{"compound": "TaRu(110) [P4/mmm] on an AlGa3N4(010) [Cm] [wurtzite (11-20)] substrate", "method": "r2SCAN+rVV10", "remark": "this method failed a lab check: work of separation", "work of separation [J/m²]": 3.58}
{"compound": "RuAl2(101) [Fddd] on a zinc silicon nitride (010) [Pna21] substrate", "method": "r2SCAN+rVV10", "work of separation [J/m²]": 2.47, "shortest distance across [Å]": 1.96, "interface dipole [eV]": 0.22}
{"compound": "SrZn2P2(0001) [P-3m1] deposited on zirconia(111) [Fm-3m]", "method": "r2SCAN+rVV10 with HSE06 band edges", "valence offset (film less substrate) [eV]": 3.65, "conduction offset (film less substrate) [eV]": 0.10}
{"compound": "interface of In0.0625Al0.3125Ga0.625N with Al0.125Ga0.875N, strained to GaN (0001)", "method": "HSE06 with spin–orbit coupling", "remark": "this method failed a lab check: barrier for holes", "hole barrier from the first layer into the second [eV]": 0.032}
{"compound": "arsenic(0001) [R-3m] on an InGaSb2(100) [P-4m2] [zincblende (110)] substrate", "method": "r2SCAN+rVV10", "remark": "this method failed a lab check: work of separation", "work of separation [J/m²]": 0.27}
{"compound": "niobium phosphide (101) [I41md]/molybdenum ditelluride (0001) [P63/mmc]", "method": "r2SCAN+rVV10 with HSE06 band edges", "remark": "this method failed a lab check: a barrier's change between two metals on one substrate", "electron barrier [eV]": 0.34, "hole barrier [eV]": 0.87}
{"compound": "P42/mnm IrO2(100) on Amm2 KNbO3(010)", "method": "r2SCAN+rVV10", "remark": "this method failed a lab check: work of separation", "work of separation [J/m²]": 1.83}
{"compound": "SiGe(001) contacted by Hf4CuSi4", "method": "r2SCAN with HSE06 band edges", "remark": "this method failed its lab check", "electron barrier [eV]": 0.47, "hole barrier [eV]": 0.57}
{"compound": "In(101) on VN(110) (rock salt structure)", "method": "r2SCAN+rVV10", "work of separation [J/m²]": 1.87, "work of adhesion (at most twice the metal's surface energy) [J/m²]": 1.03, "contact angle [degrees]": 0, "spacing [Å]": 2.13}
{"compound": "holmium titanate/4H-SiC gate stack", "method": "r2SCAN with hybrid band edges", "remark": "a learned potential made the glass; 4f levels left out", "hole barrier [eV]": 2.104}
{"compound": "iron(II,III) oxide (100) [Fd-3m] on a ruthenium disulfide (100) [Pa-3] substrate", "method": "r2SCAN+rVV10", "shortest distance across [Å]": 2.39, "interface dipole [eV]": -0.99}
{"compound": "Nb3Te(110) [Pm-3n] on a Lu2WO6(001) [P2/c] substrate", "method": "r2SCAN+rVV10", "shortest distance across [Å]": 2.06, "interface dipole [eV]": -0.36}
{"compound": "P-6m2 TaN(10-10) on I4/mmm MoSi2(001)", "method": "r2SCAN+rVV10", "work of separation [J/m²]": 1.88, "shortest distance across [Å]": 1.88, "contact potential [eV]": 0.93}
{"compound": "molybdenum dioxide (101) [P42/mnm]/BaMg2P2(0001) [P-3m1]", "method": "r2SCAN+rVV10 with HSE06 band edges", "remark": "this method failed a lab check: a barrier's change between two metals on one substrate", "electron barrier [eV]": 0.21, "hole barrier [eV]": 1.55}
{"compound": "ML phosphorene supported on zinc(10-10)", "method": "r2SCAN+rVV10 with HSE06 band edges", "remark": "this method failed a lab check: a barrier's change between two contacts, against spectra", "electron barrier [eV]": 0.389, "hole barrier [eV]": 1.128}
{"compound": "P-3c1 Mg4Nb2O9(0001) on Pnma BaSi2O5(100)", "method": "r2SCAN+rVV10 with HSE06 band edges", "valence offset (film less substrate) [eV]": 0.82, "conduction offset (film less substrate) [eV]": -0.61}